DFT results

Q: What does HSE06 hybrid DFT give for Cd on Si's site in 4H-SiC (P63mc) (4H polytype, charge -1, spin 1/2, on the hexagonal site of Si, about C1 symmetry, nucleus: Si with 4 C at 1.85 to 1.89 Å, 1.85 Å from the atom with the most spin) (remark: the isotropic part lacks core polarization)?
A: The ²⁹Si principal hyperfine coupling constant (smallest in magnitude) is 26.8 MHz, the ²⁹Si principal hyperfine coupling constant (intermediate in magnitude) is 29.4 MHz and the largest-magnitude principal value of the ²⁹Si hyperfine tensor is 30.5 MHz.

Q: What does LAK on r2SCAN geometries give for an O atom (bonded to 3 In and 1 Zn; 3.12 Å from the defect) at interstitial H (charge +1; as a hydroxyl; nearest metals Zn at 2.5 Å, In at 2.6 Å, Zn at 2.7 Å, Ga at 2.9 Å and Zn at 2.9 Å) in amorphous In-Ga-Zn oxide (In:Ga:Zn = 2:1:1) (remark: such values missed their lab check; a learned potential made the glass; includes a lasting rearrangement of the glass)?
A: The ¹⁷O quadrupolar coupling constant C_Q is 2.53 MHz.

Q: What does collision-limit rate theory on r2SCAN-D4//ωB97X-D3(BJ) give for the homogeneous gas-phase protolytic reaction between Ni(NH2)Cl and NH3 producing Ni(NH2)2 and HCl (remark: the same calculation in ωB97M-V missed its lab check on rates; no saddle was found, and the real rate may be far lower)?
A: The log10 of an upper bound on the high-pressure-limit rate coefficient in cm³ molecule⁻¹ s⁻¹ at 100 °C is -23.9, the log10 of an upper bound on the high-pressure-limit rate coefficient in cm³ molecule⁻¹ s⁻¹ at 200 °C is -20.9, the log10 of an upper bound on the high-pressure-limit rate coefficient in cm³ molecule⁻¹ s⁻¹ at 300 °C is -18.8 and the log10 of an upper bound on the high-pressure-limit rate coefficient in cm³ molecule⁻¹ s⁻¹ at 400 °C is -17.4.

Q: What does PBE0-D3(BJ)/SMD//B3LYP-D4 with no outer waters give for the aqueous equilibrium [Ce(H3SiO4)(H2O)7]³⁺ + H3SiO4⁻ ⇌ [Ce(H3SiO4)2(H2O)6]²⁺ + H2O (ligand, in any protonation state: silicate) (remark: the same calculation in ωB97M-V/SMD missed its lab check; the method's mean absolute error on like measurements is 10.0 log units)?
A: The common logarithm of the equilibrium binding constant at 25 °C is 21.2.

Q: What does DFT (PBEsol) give for polar Pca2₁ ZrO2 with cation-site fractions of 9.38% La and 9.38% V (zero external stress, single Zr26La3V3O64 SQS cell, concerted ferroelectric switching by O migration across the cation layers via Pbcm) (remark: the same calculation in r2SCAN+rVV10 missed its lab check; the polar phase is strongly distorted; real films switch at far lower fields)?
A: The intrinsic coercive field for forward switching, from the steepest slope of the energy path is 20.0 MV/cm and the backward-switching intrinsic E_c, from the steepest gradient of the energy–polarization path is 13.1 MV/cm.

Task: estimate the RPBE//rev-vdW-DF2 result for the reaction Al(C2H5)I* → AlI* + C2H5* on Al/Cu-terminated θ-CuAl2(101) (remark: this method puts whole depositions too far uphill).
Answer: reaction energy with each species adsorbed separately 0.00 eV

Task: estimate the HSE06 hybrid DFT result for a missing silicon atom near the interface of pseudomorphic Si0.5Ge0.5 on Si(001) (at a depth of 2.1 Å in the Si0.5Ge0.5 from interface 1, with 1 Ge + 3 Si as nearest neighbors) (remark: one site in one model; shallow levels aren't counted).
Answer: energetically favoured charge state with E_F at the top of the Si0.5Ge0.5 valence band 0.00 e and stable charge q at the Si0.5Ge0.5 conduction-band edge Fermi level position -2 e

Q: What does r2SCAN meta-GGA give for a defect pair of F at an interstitial site and B on a lattice site in Ge (at the experimental lattice constant, q = 0, point group Cs)?
A: The length of the F–B bond at the defect center in a supercell of 64 lattice sites with single-k-point sampling is 1.485 Å and the total magnetic moment (spin contribution) is 0 μB.

Q: What does HSE06 hybrid DFT give for Al on Hf's site next to Y on Hf's site in HfO2 (Pca21) (charge -1, spin 1/2, about C1 symmetry, nucleus: Y with 7 O at 2.13 to 2.56 Å, part of the defect, 2.56 Å from the atom with the most spin) (remark: this charge is never the stable one; the electron may be partly the host's own)?
A: The net unpaired spin inside the atomic Voronoi polyhedron is 0.002 electrons, the N_p↑ − N_p↓ in the atom's PAW sphere is 0.003 electrons and the f-electron spin density integrated over the atomic PAW sphere is 0.001 electrons.

Task: estimate the DD-PBE0 on HSE06 geometries result for Zn at an interstitial site in zincblende SiGe (an ordered alloy, charge +1, spin 1/2, about Td symmetry, nucleus: Zn with 4 Si at 2.50 Å and 6 Ge at 2.83 Å, part of the defect and with the most spin).
Answer: quadrupole coupling constant of ⁶⁷Zn 0.00 MHz and net unpaired spin inside the atomic Voronoi polyhedron 0.200 electrons

Q: What does r2SCAN meta-GGA give for an In atom (bonded to 6 O; 2.72 Å from the defect) at an O vacancy holding two H (charge +2; as one H on metal and a hydroxyl; the missing O was bonded to 3 In and 1 Zn; nearest metals Zn at 1.8 Å, In at 2.2 Å, In at 2.3 Å, In at 2.8 Å and In at 3.0 Å) in In-Zn-O in the amorphous phase (In:Zn at. ratio 1:1) (remark: such values missed their lab check, which had only other elements; a learned potential made the glass)?
A: The indium-115 quadrupolar coupling C_Q is -171 MHz and the η (EFG) is 0.63.

Q: What does r2SCAN meta-GGA give for W on Si's site in Ni2Si (Pnma)?
A: The W Bader charge is 0.82 e, the W site moment, m(W) is 0 μB, the V_rel is 6.3 Å3, the minimum W-Ni distance is 2.40 Å and the minimum W-Si distance is 2.95 Å.

Task: estimate the one-shot HSE06 on r2SCAN+rVV10 orbitals and geometries result for an m-Hf0.5Zr0.5O2 (001) slab in vacuum (P21/c, 6 cation layers) (Hf and Zr in alternate planes, 2×1 cell, bare, doped with 1 Si for Hf per 53 Å² cell, dopants in the outermost cation layer at the face with the lower vacuum level before doping) (remark: the same calculation in r2SCAN+rVV10 missed its lab check; includes a lasting rearrangement of the host).
Answer: seg. energy vs. mid-slab position (negative = favourable) -1.855 eV per Si

Task: estimate the r2SCAN ΔSCF result for a defect pair of a Ge-on-Ga substitution and an Al-on-Ga substitution in GaN (charge +1, atom: Ge with 4 N at 1.88 to 1.89 Å, part of the defect) (remark: such values missed their lab check).
Answer: Ge 2p XPS chemical shift vs. Ge on the Ga site (q = +1) 0.00 eV, Ge 2p BE shift due to initial-state effects, relative to the Ge-on-Ga defect at q = +1 -0.01 eV and final-state component of the Ge 2p CLS (vs. Ge_Ga with q = +1) 0.01 eV

Task: estimate the r2SCAN ΔSCF on HSE06 geometries result for an added Cl atom (bonded to 1 Si at 2.08 Å; 0.5 Å into the amorphous SiO2 from the Si0.75Ge0.25/SiO2 interface at the channel's lower face) at a Si dangling bond (backed by two Ge and one Si) with added Cl (charge 0; 0.1 Å into the Si0.75Ge0.25 from the Si0.75Ge0.25/SiO2 interface at the channel's lower face) in a stack of HfO2/SiO2 on Si0.75Ge0.25(001) strained to Si (remark: atoms' shifts narrowly missed their lab check; one small model of the interface; the alloy is an ordered stand-in).
Answer: Cl 2p3/2 line position on the binding-energy scale (Si0.75Ge0.25 VBM at zero, calibrated to one measured line) 198.86 eV

Q: What does r2SCAN meta-GGA give for a defect pair of an Y-on-Al substitution and a Ti-on-Al substitution in AlN (net charge +1 e) (remark: such values missed their lab check, which had only other elements)?
A: The Al 2p XPS binding energy shift from the pristine host (initial-state approximation, one atom 2.8 Å away from the defect center) is 0.45 eV, the Al 2p XPS binding energy shift from the pristine host (initial-state approximation, one atom 3.8 Å away from the defect center) is 0.79 eV, the initial-state Al 2p core-level binding-energy shift relative to the perfect crystal, averaged over 2 atoms 4.1 Å from the defect center is 0.50 eV and the initial-state Al 2p core-level binding-energy shift relative to the perfect crystal, averaged over 2 atoms 4.4 Å from the defect center is 0.56 eV.